{"formula": "BaSrO4", "sg": "C2/m, no. 12", "case": "(100) surface plane, slab: large", "xc": "the study of adsorption in HSE06+D4 (starting from r2SCAN's structures)", "adsorption energy of F by HSE06+D4 [eV]": 0.711}
{"formula": "Sr3Ga2O6", "sg": "I4/mmm", "case": "(101) surface", "xc": "the study of adsorption in HSE06+D4 (starting from r2SCAN's structures)", "adsorption energy of F by HSE06+D4 [eV]": 0.487}
{"formula": "AlAcO3", "sg": "Pm-3m, no. 221", "case": "(211) surface plane", "xc": "the study of adsorption in HSE06+D4 (starting from r2SCAN's structures)", "adsorption energy of F by HSE06+D4 [eV]": 0.213}
{"formula": "CaBa3O4", "sg": "Amm2, no. 38", "case": "(010) surface plane", "xc": "the study of adsorption in HSE06+D4 (starting from r2SCAN's structures)", "adsorption energy of F by HSE06+D4 [eV]": 0.021}
{"formula": "BaLaInO4", "sg": "Pca21", "case": "(100) surface", "xc": "the study of adsorption in HSE06+D4 (starting from r2SCAN's structures)", "adsorption energy of F by HSE06+D4 [eV]": 0.368}
{"formula": "Ba4Zr3O10", "sg": "I4/mmm", "case": "(001) surface, slab: large", "xc": "the study of adsorption in HSE06+D4 (starting from r2SCAN's structures)", "adsorption energy of F by HSE06+D4 [eV]": 0.86}
{"formula": "orthorhombic CaHfO3", "sg": "Pnma", "case": "(001) surface", "xc": "the study of adsorption in HSE06+D4 (starting from r2SCAN's structures)", "adsorption energy of F by HSE06+D4 [eV]": 0.39}
{"formula": "CdMgO2", "sg": "R-3m, no. 166", "case": "(10-14) surface plane", "xc": "the study of adsorption in HSE06+D4 (starting from r2SCAN's structures)", "adsorption energy of F by HSE06+D4 [eV]": 1.722}